Calculated properties

trigonal CoPt₃Cu₂ (P3m1) (under biaxial strain of -4.5% in the (112̄0) plane) was studied in PET-OMat-S (machine-learned potential), where its volume equals 13.3 Å^3/atom.
Within GW (G₀W₀@PBE), trigonal LaYO₃ (P3m1) is found to have a computed direct gap Eg,dir of 6.181 eV.